Relaxed structures from a DFT study of S on O's site next to a vacancy of Hf in HfO2 (P21/c); on the O site with 3 Hf at a mean 2.08 Å

They can include metastable forms, forms that only their symmetry keeps from distorting, and reference structures, such as a clean host or a free molecule. Many lattices were held, and may come from another functional. Learned potentials proposed many of the starting structures, and made any amorphous part.

A supercell with the defect (47 Hf, 95 O and 1 S atoms, charge -1, net moment 1 μB), relaxed in HSE06:
143
Lattice="-4.2489 10.3633 -5.2169 4.2489 10.3633 5.2169 11.0918 -5.1816 -5.2374" pbc="T T T"
O 6.001 6.648 -7.786
O 6.523 3.711 -7.678
O 6.705 9.076 -7.724
O 8.51 11.27 -7.067
O 8.479 0.846 -7.04
O 3.33 6.02 -7.024
Hf 5.155 4.986 -6.809
O 8.52 6.109 -6.809
Hf 5.103 10.134 -6.776
Hf 7.291 2.372 -6.347
Hf 2.234 7.55 -6.333
Hf 7.256 7.553 -6.307
O 9.051 3.443 -6.135
O 9.009 -1.702 -6.04
O 3.903 3.489 -5.997
O 3.92 8.634 -6.028
O -1.191 8.652 -6.006
O 9.009 8.682 -5.997
O 10.793 -3.813 -5.483
O 10.851 1.25 -5.368
O 5.734 11.623 -5.354
O 5.745 1.259 -5.349
O 5.723 6.424 -5.262
O 10.876 6.442 -5.305
O 0.614 6.452 -5.332
O 0.635 11.62 -5.331
O 10.888 11.555 -5.341
O 6.242 3.926 -5.094
O 1.128 9.11 -5.133
O 6.197 9.117 -5.111
O 8.058 1.732 -4.428
O 2.919 6.896 -4.415
O 2.924 12.081 -4.418
O 8.059 12.07 -4.446
O 8.003 6.956 -4.348
O -2.026 11.922 -4.348
Hf 4.672 2.81 -4.162
Hf 9.764 2.808 -4.173
Hf -0.374 7.879 -4.225
Hf 4.655 13.164 -4.155
Hf 9.831 -2.469 -4.129
Hf 4.657 7.974 -4.133
Hf 9.742 7.997 -4.135
Hf -0.373 13.222 -4.106
Hf 9.788 13.217 -4.149
S -2.388 10.456 -3.778
Hf 6.914 0.202 -3.715
Hf 11.988 0.207 -3.711
Hf 1.791 5.371 -3.678
Hf 6.864 5.404 -3.691
Hf 12 5.395 -3.679
Hf 1.75 10.579 -3.7
Hf 6.882 10.593 -3.716
Hf 11.986 10.578 -3.712
Hf 6.877 15.759 -3.703
O 8.603 4.329 -3.459
O 8.619 -0.889 -3.43
O 3.471 4.277 -3.366
O 3.441 9.473 -3.415
O 8.584 9.499 -3.407
O 3.478 14.683 -3.427
O 8.556 14.673 -3.421
O 10.426 1.344 -2.761
O 10.422 11.633 -2.758
O 5.301 11.685 -2.751
O 5.328 1.322 -2.737
O 0.228 6.49 -2.738
O 5.284 6.508 -2.691
O 10.409 6.512 -2.728
O 0.2 11.726 -2.694
O 5.29 16.879 -2.729
O 0.458 9.031 -2.594
O 5.803 -1.345 -2.52
O 0.672 3.813 -2.492
O 5.778 3.838 -2.485
O 10.886 3.848 -2.528
O 5.771 9.017 -2.514
O 10.906 9.019 -2.521
O 0.696 14.228 -2.487
O 5.774 14.194 -2.513
O 2.515 0.873 -1.812
O 7.626 0.855 -1.822
O 2.5 6.04 -1.794
O 7.599 6.025 -1.784
O 12.726 6.065 -1.837
O 2.479 11.206 -1.809
O 7.617 11.241 -1.825
O 2.501 16.402 -1.775
Hf 4.235 -0.209 -1.552
Hf 4.219 15.32 -1.555
Hf -0.91 4.94 -1.516
Hf 4.211 4.945 -1.501
Hf 9.336 4.969 -1.545
Hf 4.221 10.148 -1.547
Hf 9.344 10.153 -1.548
Hf -0.901 15.321 -1.504
Hf -0.917 10.241 -1.443
Hf 1.28 2.343 -1.106
Hf 6.456 2.359 -1.106
Hf 11.56 2.384 -1.097
Hf 1.302 7.554 -1.091
Hf 6.438 7.552 -1.09
Hf 11.57 7.557 -1.092
Hf 1.342 12.746 -1.06
Hf 6.473 12.751 -1.092
Hf 1.283 17.97 -1.079
O 8.161 3.442 -0.831
O 13.152 3.552 -0.793
O 8.154 8.641 -0.818
O 3.014 8.651 -0.823
O 3.069 13.799 -0.828
O 3.026 3.44 -0.724
O 4.873 6.434 -0.101
O 9.98 6.442 -0.127
O 4.891 11.624 -0.145
O 0.114 19.317 -0.073
O 0.277 3.914 0.124
O 5.378 3.937 0.122
O 10.437 3.932 0.099
O 0.25 9.111 0.102
O 5.338 9.11 0.077
O 10.467 9.113 0.091
O 0.261 14.257 0.121
O 5.357 14.307 0.106
O 2.067 6.896 0.768
O 7.177 6.927 0.811
O 12.291 6.9 0.786
O 2.096 12.076 0.801
O 7.198 12.08 0.787
O 2.045 17.4 0.892
Hf 3.78 7.995 1.068
Hf 8.915 7.99 1.063
Hf 3.806 13.163 1.068
Hf 6.02 5.433 1.547
Hf 6.018 10.572 1.501
O 2.618 4.279 1.824
O 2.611 9.475 1.822
O 7.743 9.495 1.797
O 2.646 14.7 1.771
O 4.476 11.686 2.444
O 4.438 6.538 2.497
O 4.957 9.042 2.662
Hf 3.376 10.145 3.726
